We ran r²SCAN+rVV10 on an inhibitor layer of ethanol (bound by EtOH + OH* → C2H5O* + H2O) on hydroxylated m-ZrO2(-111) surface (4.5 bridging OH/nm²) (cell footprint 1.33 nm²) (remark: this method missed its lab check on layers' densities and losses) and found that its reaction energy per added molecule (from 0 to 0.8 per nm²) is -0.20 eV, its reaction energy per added molecule (from 0.8 to 1.5 per nm²) is -0.20 eV, its reaction energy per added molecule (from 1.5 to 2.3 per nm²) is -0.16 eV, its reaction energy per added molecule (from 2.3 to 3 per nm²) is -0.23 eV, its reaction energy per added molecule (from 3 to 3.8 per nm²) is -0.15 eV and its reaction energy per added molecule (from 3.8 to 4.5 per nm²) is -0.15 eV.
When an inhibitor layer of 1,2,4-triazole (bound by triazole → C2H2N3* + ½ H2) on clean TiN(100) surface (cell footprint 1.78 nm²) is calculated with r²SCAN+rVV10 (remark: this method missed its lab check on layers' densities and losses), the reaction energy per added molecule (from 0 to 0.6 per nm²) is -2.02 eV, the reaction energy per added molecule (from 0.6 to 1.1 per nm²) is -1.97 eV, the reaction energy per added molecule (from 1.1 to 1.7 per nm²) is -1.97 eV, the reaction energy per added molecule (from 1.7 to 2.2 per nm²) is -2.02 eV, the reaction energy per added molecule (from 2.2 to 3.4 per nm²) is -1.92 eV and the reaction energy per added molecule (from 3.4 to 3.9 per nm²) is -1.94 eV.
We ran BEEF-vdW on rev-vdW-DF2 geometries on an ordered monolayer of the thiol C11H24OS (R-SH → RS* + ½ H2, R = 11-hydroxyundecyl) on bare Cu(111) substrate (remark: not checked against measurements; without the metal adatoms that real thiolates bind; a small difference, which magnifies errors) and found that its reaction energy per added molecule (on going from 3.64 to 4.55 per nm², negative if favourable) is -1.9 eV and its reaction energy per added molecule (on going from 4.55 to 5.21 per nm², negative if favourable) is -1.0 eV.
When an ordered monolayer of the phosphonic acid C2H7O3P (R-PO(OH)2 → RPO3H* + H*, R = ethyl, H* on a surface anion) on bare α-Al2O3(0001) is calculated with BEEF-vdW on rev-vdW-DF2 geometries (remark: not checked against measurements; a small difference, which magnifies errors; at one density or more, protons moved, so the layer isn't quite the equation's product; at one density or more, includes a rearrangement of the surface), the reaction energy per added molecule (on going from 2.56 to 3.41 per nm², negative if favourable) is -1.0 eV and the reaction energy per added molecule (on going from 3.41 to 5.11 per nm², negative if favourable) is -1.9 eV.
We ran rev-vdW-DF2 on an ordered monolayer of the carboxylic acid C7H6O2 (R-COOH → RCOO* + H*, R = phenyl, H* on a surface anion) on pristine Cu2O(111) (remark: not checked against measurements; a non-stoichiometric surface may be more stable; a small difference, which magnifies errors; at one density or more, not every molecule is bonded to the surface; at one density or more, protons moved, so the layer isn't quite the equation's product; at one density or more, includes a rearrangement of the surface) and found that its reaction energy per added molecule (on going from 3.23 to 4.84 per nm², negative if favourable) is -1.1 eV.
We ran rev-vdW-DF2//r²SCAN+rVV10 on an inhibitor layer of (diethylamino)trimethylsilane (bound by SiMe3(NEt2) → SiC7H18N* + ½ H2) on bare W(110) (1.48 nm² cell) (remark: r2SCAN+rVV10 missed its lab check on layers' densities and losses) and found that its reaction energy per added molecule (from 0 to 0.7 per nm²) is -1.26 eV, its reaction energy per added molecule (from 0.7 to 1.3 per nm²) is -1.06 eV and its reaction energy per added molecule (from 1.3 to 2 per nm²) is -0.94 eV.
When an inhibitor layer of trichloro(propyl)silane (bound by Si(nPr)Cl3 + H* → SiC3H7Cl2* + HCl) on a-HfO2 (6.7 OH/nm²) (cell footprint 1.19 nm²) is calculated with ωB97M-V//r²SCAN+rVV10 (remark: r2SCAN+rVV10 missed its lab check on layers' densities and losses; one patch of a glass that a learned potential made), the reaction energy per added molecule (from 0 to 0.8 per nm²) is -1.11 eV, the reaction energy per added molecule (from 0.8 to 1.7 per nm²) is -0.96 eV, the reaction energy per added molecule (from 1.7 to 2.5 per nm²) is -0.67 eV and the reaction energy per added molecule (from 2.5 to 3.3 per nm²) is -0.25 eV.
When an ordered monolayer of the carboxylic acid C13H10O2 (R-COOH → RCOO* + H*, R = biphenyl-4-yl, H* on a surface anion) on clean TiO2 anatase (101) is calculated with r²SCAN+rVV10 on rev-vdW-DF2 geometries (remark: not checked against measurements; a small difference, which magnifies errors; at one density or more, protons moved, so the layer isn't quite the equation's product), the reaction energy per added molecule (on going from 2.58 to 3.45 per nm², negative if favourable) is -2.0 eV and the reaction energy per added molecule (on going from 3.45 to 5.17 per nm², negative if favourable) is -0.9 eV.